Simulation summary

DFT (PBEsol) run on silicon (Fd-3m), ordered alloy with Sb substituting for 1 of 16 Si atoms, neutral Si15Sb supercell, space group F-43m, (111)[11-2] shear, all other stress components relaxed finished: shear force per unit deformed area at 21% shear strain = 4.99 GPa, shear force per unit deformed area at 24.5% shear strain = 5.37 GPa, shear force per unit deformed area at 28% shear strain = 5.56 GPa, shear force per unit deformed area at 31.5% shear strain = 5.57 GPa, shear force per unit deformed area at 35% shear strain = 5.41 GPa